DFT results

- Mg3Zn7F20 [P2/m], (105) surface: DFT-r2SCAN surface energy per unit area 0.62 J/m²
- BiOS (101) surface [I4/mmm]: r2SCAN+rVV10 surface energy per unit area 0.61 J/m²
- Li3Ga2N3 [R-3m], (0001) surface: DFT-r2SCAN surface energy per unit area 0.68 J/m²
- Ga4In20PdRh11Te4 (121) surface [Amm2]: DFT-r2SCAN surface energy per unit area 0.95 J/m²
- Co3W2Ge (10-12) surface [P63/mmc], without spin polarization: DFT-PBEsol surface energy per unit area 3.01 J/m²
- La3Mo2N6 [I4/mmm], (001) surface: DFT-r2SCAN surface energy per unit area 1.10 J/m²
- AgCa2IO6 (010) surface [Pnnm]: DFT-r2SCAN surface energy per unit area 0.89 J/m²
- Rh2SnAs [P21/m], (11-1) surface: r2SCAN+rVV10 surface energy per unit area 1.66 J/m²